First-principles data

Task: estimate the DFT (LDA) result for monoclinic (P21/c) ZrO2 with Al on 12.5% of the cation sites and Ta on 12.5% of the cation sites (stress-free, one quasi-random Zr24Al4Ta4O64 cell) (remark: not checked against measurements).
Answer: shortest pseudocubic lattice parameter 5.021 Å, second-longest pseudocubic lattice parameter 5.069 Å and longest pseudocubic lattice constant 5.231 Å

Task: estimate the LAK on r2SCAN geometries result for a Ga atom (bonded to 4 O; 3.86 Å from the defect) at an O vacancy holding one H (charge -1; as H on metal; the missing O was bonded to 3 Ga; nearest metals Ga at 1.6 Å, In at 1.8 Å, Ga at 2.1 Å, Ga at 3.1 Å and Ga at 3.4 Å) in amorphous indium-gallium oxide (1:5 In:Ga) (remark: such values missed their lab check; a learned potential made the glass; metals trap two of the electrons, and in HSE06 such forms are almost never as stable as charge +1).
Answer: C_Q (e²qQ/h) of ⁷¹Ga 6.9 MHz

Task: estimate the hybrid DFT (HSE06) result for a Sn_W center in 2H-tungsten(IV) sulfide in P6_3/mmc, no. 194.
Answer: minimum stable charge state -2 e

Q: What does r2SCAN ΔSCF on HSE06 geometries give for an O atom (bonded to 2 Hf at 1.91 to 1.92 Å with an angle of 146°; 2.7 Å into the amorphous HfO2 from the interface) in a stack of a-HfO2-coated a-SiO2 (model structure 2) (remark: atoms' shifts narrowly missed their lab check; one small model of the interface)?
A: The O 1s CLS vs. mean BE inside a-HfO2 is -0.35 eV.

Task: estimate the r2SCAN+rVV10 result for an isolated AlN(0001) slab of 6 cation planes built from the P6_3mc wurtzite phase (2×2 lateral cell of 33 Å², positive face decorated with OH⁻ and negative face with H⁺, 3 per face per cell) (remark: not checked against measurements).
Answer: mean bond length of oxygen with 3 cation neighbours on the positively polarised face 1.90 Å and average Bader charge of 3-fold coordinated O on the positive polar surface -1.69 e

Task: estimate the ωB97X-D3(BJ) result for gaseous SbH2(NCO)⁻ (doublet, anion of: dihydrido(isocyanato)antimony).
Answer: r(Sb-H) (center to ligand) 1.704 Å, r(Sb-N) 2.660 Å, H-Sb-H bond angle 93 ° and H–Sb–N valence angle 82 °

Q: What does LAK + Boltzmann transport give for hcp Ru(0001) with one adsorbed Al atom per cell (101 Å² surface cell) (remark: the same calculation in r2SCAN missed its lab check)?
A: The diffusivity of surface scattering, 1 - p (0 if perfectly specular) is 0.327, the resistivity size-effect coefficient per surface, Δρ × t, thick-film limit is 2.35 μΩ cm nm, the defect cross-section for diffuse scattering is 29.6 Å² and the resistivity-thickness product increment from surface defects, per unit areal density (1 nm⁻²), referenced to the clean surface is 2.12 μΩ cm nm.

Q: What does r2SCAN + T-matrix and Boltzmann transport give for an Al_Ga center in zinc-blende gallium monophosphide in F-43m, no. 216 (1 × 10²⁰ neutral defects per cubic centimeter) (remark: this method missed its lab check)?
A: The lattice thermal conductivity (T = 300 K, boundary mean free path Λb = 20 nm) is 7.19 W m⁻¹ K⁻¹, the lattice thermal conductivity (T = 300 K, boundary mean free path Λb = 100 nm) is 18.2 W m⁻¹ K⁻¹ and the lattice thermal conductivity (T = 300 K, boundary mean free path Λb = 1000 nm) is 44.6 W m⁻¹ K⁻¹.

Task: estimate the HSE06+rVV10 on r2SCAN+rVV10 geometries result for one Ru atom on free-standing pristine monolayer 1H-WSe2, at 2% biaxial tension (remark: the same calculation in r2SCAN+rVV10 missed its lab check).
Answer: adsorption energy at the most stable site, relative to the isolated atom (positive = bound) 2.04 eV and ΔETS for atom permeation, referenced to the gas-phase atom -1.44 eV

Q: What does r2SCAN+rVV10 give for Ag_2 on clean Si(100)-p(2×2) with buckled dimers (lowest-energy structure lying parallel to the surface) (remark: may include a change of the surface itself)?
A: The minimum Ag–Ag distance within the cluster is 3.11 Å, the nearest-neighbour distance to surface Si is 2.52 Å, the net Hirshfeld spin moment of the cluster is 0.0 μB and the metal–support adhesion energy of the whole cluster, with the free cluster held in its adsorbed shape (positive if bound) is 4.57 eV.

Q: What does B2GP-PLYP-D3(BJ)//ωB97X-D3(BJ) give for the gas-phase dissociative electron attachment e⁻ + Mo(NtBu)2(NMe2) → Mo(NtBu)2 + NMe2⁻ (remark: not checked against measurements; a ground state's spin is unsure)?
A: The thermochemical threshold Eth(0 K) is 3.38 eV.

Q: What does rev-vdW-DF2 give for CH3CH(CH3)C(CH3)CH3/RuAl(100) (Al-terminated)?
A: The smallest bond length between C of the adsorbate and Al of the surface is 2.12 Å and the length of the longest C-C bond within the adsorbed species is 1.56 Å.

Task: estimate the ωB97M-V//ωB97X-D3(BJ) result for the gas-phase dissociation AlMe2(SiMe3)⁻ → AlMe(SiMe3) + CH3⁻ (remark: not checked against measurements).
Answer: dissociation energy at 0 K 3.64 eV

Task: estimate the transition-state theory on r2SCAN-D4//PBE0-D3(BJ) result for the gas-phase reaction AlH2(OEt) → AlH3 + MeCHO (remark: not checked against measurements; the saddle lies below the separated products).
Answer: log10 of the high-pressure-limit rate constant in s⁻¹ at 200 °C -5.1, log10 of the high-pressure-limit rate constant in s⁻¹ at 300 °C -1.2 and log10 of the high-pressure-limit rate constant in s⁻¹ at 400 °C 1.6

Task: estimate the PBE0-D3(BJ)//ωB97X-D3(BJ) result for the gas-phase addition MoO2Br2 + NH3 → MoO(NH2)(OH)Br2 (remark: not checked against measurements).
Answer: ΔrH(298 K) 18.6 kJ mol⁻¹

Q: What does ωB97M(2)//PBE0-D3(BJ) give for the gas-phase reaction RuCpEt(CO)2 + H2O → RuEt(OH)(CO)2 + CpH (remark: not checked against measurements; the saddle lies below the separated products; the barrier from the reactants' complex may be much higher)?
A: The single-step enthalpy barrier at 298 K from separated reactants is 152.6 kJ mol⁻¹.

Task: estimate the r2SCAN+rVV10 result for one Xe atom in hydrogenated amorphous carbon (a-C:H) with 36% H (modelled as C96H54) (at one cell's lowest site, centred 2.62 Å from the nearest atom of the undisturbed glass, closest contact Xe to H 2.72 Å, at rest) (remark: the glass is a bond-switching model).
Answer: highest harmonic vibrational wavenumber of the guest in the rigid glass 90 1/cm, ω_harm of the guest (2nd highest mode, fixed host) 70 1/cm and 3rd highest harmonic frequency from the guest-only partial Hessian 30 1/cm

Task: estimate the PBEsol ΔSCF on r2SCAN+rVV10 geometries result for a Hf atom (in C13H17Hf; bonded to 11 C, and to O of the surface) of the adsorbed product of the step O-H* + Hf(MeCp)2Me(OMe) → O-Hf(MeCp)2Me* + MeOH on OH-terminated m-HfO2(-111) (terminal OH: 2.3 nm⁻², bridging OH: 2.3 nm⁻²) (surface coverage 0.76 nm⁻²) (remark: its lab check passed, but had no case like this; its calibration, in a metal, may not carry over; the product may have lower forms; less sure for a transition metal in a compound).
Answer: Hf 4f7/2 core-level binding energy (CLBE, from the surface's pre-adsorption vacuum level, aligned to one measured peak) 20.32 eV

Q: What does r2SCAN+rVV10 give for the band of the twist of NH2 bonded to two Si (mixed with the Mo-N stretch of N bonded to Mo and Si; the higher in wavenumber of 2 such; one mode per cell) at the reacting site after the step N-MoF5* + N2H4 → N-MoF4(NHNH2)* + HF (earlier: MoF6 binds at N-H and loses F as HF; one surface proton had also moved) on (0001) surface of β-Si3N4 bearing 6.0 NH2 and 6.0 NH per square nanometer (1.5 nm² surface cell) (remark: the product may have lower forms)?
A: The relative contribution of the named vibration to the band is 49 %.

Task: estimate the transition-state theory on RPBE//r2SCAN+rVV10 result for the reaction O-SiHCl2* + H → O-SiCl2* + H2 (hydrogen abstraction by a radical; following O-H* + SiHCl3 → O-SiHCl2* + HCl; the grafted Si is bonded to one O of the surface) on OH-terminated α-cristobalite SiO2(101) with 4.9 OH nm⁻² as single silanols (cell area 1.63 nm²) (remark: not checked against measurements).
Answer: log10(r/s⁻¹) per free site from the gas at 1 Torr and 100 °C 5.1, log10(r/s⁻¹) per free site from the gas at 1 Torr and 200 °C 5.3, log10(r/s⁻¹) per free site from the gas at 1 Torr and 300 °C 5.5 and log10(r/s⁻¹) per free site from the gas at 1 Torr and 400 °C 5.6

Task: estimate the r2SCAN with a full core hole result for an O atom (neighbours Zn at 1.93 Å (which has 4 O), Zn at 2.01 Å (4 O), In at 2.17 Å (5 O), In at 2.43 Å (5 O)) in InGaZnO4 (amorphous, low density, 5.53 g/cm³) (no defects, quench #1, broadening = 1 eV, energy calibrated to expt. ZnO peak) (remark: such values missed their lab check; a learned potential made the glass).
Answer: onset energy of the oxygen K-edge NEXAFS spectrum at the 0.25 Mb level 531.56 eV, centroid energy of the O K-edge absorption spectrum between 528 and 548 eV 538.13 eV, O K-edge NEXAFS peak position (1st of 2) 532.7 eV and hν at the 2nd of 2 O K-edge absorption maxima 534.3 eV

Task: estimate the r2SCAN+rVV10 result for the short-circuited Ir(110)/Pca2_1-Hf0.5Zr0.5O2(001)/Ir(110) heterostructure (8 cation planes thick, ordered alloy, fcc Ir strained to fit the film, abrupt single-domain model, polarization counted from cubic fluorite, polarized from bottom to top, with one O moved from the film's outermost layer into the electrode at the top interface, one per 79 Å², neutral cell, planes counted from the interface that the polarization points away from) (remark: not checked against measurements; an electrode reconstructed; the defect is spread over several sites).
Answer: electronic density of states D(EF) in cation layer 1 0.044 per eV per cation, electronic density of states D(EF) in cation layer 2 0.0037 per eV per cation, electronic density of states D(EF) in cation layer 3 0.00018 per eV per cation, electronic density of states D(EF) in cation layer 4 1.3e-05 per eV per cation, electronic density of states D(EF) in cation layer 5 2.7e-05 per eV per cation and electronic density of states D(EF) in cation layer 6 0.00035 per eV per cation

Task: estimate the r2SCAN+rVV10 result for tetrakis(dimethylamido)hafnium adsorbed on a full inhibitor layer of 3-hexyne (bound by hexyne → C6H9* + H*; 2.6 per nm²) on bare (001) face of TiSi2 in the C54 structure (Strukturbericht notation) (surface cell area 1.57 nm²) (remark: the slab has a lower form).
Answer: smallest adsorbate–inhibitor H–H separation 1.98 Å, precursor Hf height above the top non-hydrogen atom of the undisturbed layer 3.0 Å and Q_Bader(adsorbate) 0.01 e

Task: estimate the ωB97M-V//ωB97X-D3(BJ) result for the gas-phase dissociation Au(CNMe)⁺ → Au⁺ + CNMe (CNMe: methyl isocyanide) (remark: not checked against measurements; unsure, as CCSD(T) disagrees).
Answer: dissociation energy at 0 K 3.57 eV